Task: estimate the BEEF-vdW result for BrSbSr2(11-20) surface (space group R-3m, #166) (11.9 Å thick film).
Answer: γ_surf 0.57 J m⁻²

Q: What does LDA give for a sheet of CdClI (space group P21/m) (2 layers)?
A: The ionization potential (IP) is 6.59 eV.